Computed values

LC-ωPBE-D3(BJ)/SMD//B3LYP-D4 predicts that the reaction Si(OH)3-SiH2F + H2O (Si-Si cleavage, aqueous, Si cluster model) (associative pathway in pure water, 3 extra explicit H2O) (remark: this method missed its lab check) has an overall free-energy barrier ΔG‡ (25 °C, largest climb from the reactants or any earlier minimum) of 112.8 kJ mol⁻¹ and a log10 of the reaction rate per bond in 1/s from the Eyring equation for pure water at 25 °C of -7.0. PBE0-D3(BJ)/SMD//B3LYP-D4 gives the aqueous cleavage of the Ti-O bond of Ti(OH)3-OSi(OH)3 (a cluster model of a silicate of Ti) by H2O2 (keeping its O-O bond) (3 further explicit waters, etchant at 1 mol/L, a path on which the metal first binds the new group) (remark: this method missed its lab check; the change with temperature is unreliable; the metal has fewer neighbors than in many solids, so may react far more easily than its film; the metal may hold too few waters; ωB97M-V's barriers on metals are below measured ones; forms with a further bridge, which can be much lower, were left out) a log10 of the Eyring rate constant per bond (s⁻¹) at 80 °C and 1 M etchant of 6.5. PBEsol on rescaled r²SCAN geometries predicts that a freestanding 0.65 nm thick membrane with (11-20) surface orientation, made of MoP (P-6m2) (4-atomic-layer slab, ordered F adsorption on the top side at a coverage of 5.6 × 10¹⁴ atoms/cm², conduction along [1-100] at 300 K) (remark: not checked against measurements) has a ballistic conductance per unit width of 1.41 G₀/nm, a Sharvin conductance per unit cross section GSh/A of 0.170 ×10¹⁵ S/m², a bulk-normalized ballistic conductance per area of 0.274, a ratio of electrical conductivity to that of the bulk for a common constant relaxation time of 0.0640 and a ballistic conductance relative to the clean film along the same crystal direction of 0.436. r²SCAN ΔSCF on r²SCAN+rVV10 geometries gives an N atom (in C11H24N3Zr; bonded to 2 C and Zr; N-C 1.44 to 1.45 Å, N-Zr 2.04 Å) of reacted ZrCp(NMe2)3 (turned into C11H24N3Zr (with H from the slab, on O)) on am-SiO2 with a surface OH concentration of 4.1 per nm² (adsorption density 0.69 nm⁻²) (remark: not checked against measurements; one small patch, and a learned potential made the glass; the surface is metastable, as it has a lower form; other products may be lower) a N 1s core-level binding-energy shift relative to N bonded to 2 C and Zr in gaseous ZrCp(NMe2)3, averaged over 3 such atoms of 0.19 eV, an initial-state part of the N 1s shift (relative to N bonded to 2 C and Zr in gaseous ZrCp(NMe2)3, a mean over 3 such atoms) of 0.71 eV and a final-state (screening) part of the N 1s shift (relative to N bonded to 2 C and Zr in gaseous ZrCp(NMe2)3, a mean over 3 such atoms) of -0.52 eV. r²SCAN+rVV10//rev-vdW-DF2 predicts that the reaction Al(CH3)3* → Al(CH3)2* + CH3* on Al-terminated RuAl(100) precovered with 2.5 (EtCp) per nm² (A = 1.61 nm²) (remark: the same calculation in rev-vdW-DF2 missed its lab check on clean surfaces' barriers; the layer rearranges into a higher form than its reference, and a lower one may exist; an adsorbed state may be short-lived; the barrier may be far too high, as the path may not begin at the reactant's lowest pose; the saddle has no imaginary mode on a rigid slab; the search may have missed a lower arrangement of the layer) has an Ea,rev (from separately adsorbed products) of 0.15 eV. r²SCAN ΔSCF gives a substitutional Cu impurity at the Al site (Cu_{Al}) in AlAs (charge -2, atom: As with 1 Cu at 2.39 Å and 3 Al at 2.41 Å, 2.4 Å from the defect) (remark: such values missed their lab check; one k-point can split like atoms by about 0.3 eV) an As 3d core-level binding energy shift from the defect-free crystal of -1.19 eV, an initial-state component of the arsenic 3d XPS chemical shift, referenced to the defect-free host of -1.14 eV and a screening contribution to the As 3d binding-energy shift with respect to the pristine crystal of -0.05 eV. PBEsol on r²SCAN geometries gives an extra Ru atom in hydrogenated amorphous silicon carbonitride (SiCN:H) with 21% H (mean over cells' lowest sites) (remark: not checked against measurements; the glass is a bond-switching model; charge or spin leaves the guest in some cells; an electronic state is unsure; the guest binds to a flaw of the glass in some cells; this method may prefer other sites) a transition level ε(0/+) measured from the VBM of 0.35 eV. r²SCAN+rVV10 in VASP predicts that PH3 adsorbed on GaAs(100)-(2×2), ending in As dimers with one H each (coverage 0.78 per nm², intact) (remark: not checked against measurements) has an energy of adsorption, negative when adsorption is favorable of -0.31 eV. HSE06 on r²SCAN geometries predicts that an O atom (bonded to 1 Ga and 3 Zn; 3.38 Å from the defect) at an O vacancy (charge 0; the missing O was bonded to 2 Ga and 2 Zn; nearest metals Zn at 2.1 Å, Ga at 2.2 Å, Ga at 2.2 Å, Zn at 2.3 Å and Ga at 3.5 Å) in amorphous Ga-Zn-O with Ga:Zn = 2:1 (remark: such values missed their lab check; a learned potential made the glass; the sign means little, as η is near 1) has a C_Q(¹⁷O) of 1.29 MHz. PBEsol predicts that W at the Cu(111)/C-terminated 3C-SiC(-1-1-1) coincidence interface (0.72 nm² of interface per solute atom, surface cell ratio 13:9, relative rotation 13.9°, residual SiC strain -1.4% / -1.4%) (remark: not checked against measurements; an idealized interface, with no sites tried inside the SiC) has a min E_seg vs. substitutional solute in bulk Cu (E_seg < 0: segregation favored) of -1.00 eV. LAK on r²SCAN geometries gives crystalline Si3Ge (P-4m2) with 7.5×10²⁰ cm⁻³ of Pb impurities at 6.25% Ge-site occupancy (chemically ordered alloy, periodic neutral impurities, r2SCAN lattice of the undoped host, spin-orbit coupling neglected) (remark: not checked against measurements) a CB velocity ratio (doped/undoped, corrected for zone folding, at the EF expected for 1 e⁻ per dopant) of 1, a Bloch spectral weight of the unfolded CB where EF would lie if each dopant donated one electron of 98 %, a contribution of lead orbitals to the conduction band at the hypothetical Fermi surface for one electron per dopant of 2.2 % and a conduction-band character from the original atom on the dopant site before substitution, at the one-electron-per-dopant Fermi level of 1.6 %. HSE06-D3(BJ)//r²SCAN+rVV10 predicts that the reaction La* + 3 Cl* + PEt3(g) → La vacancy + LaCl3(PEt3)(g) at a top La atom (originally bonded to 8 Cl) on LaCl3(10-10) (1.96 nm² cell) (remark: not checked against measurements) has an energy change of the overall reaction per etched atom of 3.65 eV.